DFT results

Al₄CuMo (space group P4/mmm, #123) by HISS => density of states N(E) averaged over approximately EF ± 0.4 eV 0.386 states/eV per atom
C14 TaCo2 (space group P63/mmc), Zr substituting for Co (site 1 of 2), 1 in 24 by PBEsol => density of states N(E) averaged over approximately EF ± 0.4 eV 1.337 states/eV per atom, electron spin polarization in an energy window around EF -4.07 %, largest on-site spin moment 0.725 μ_B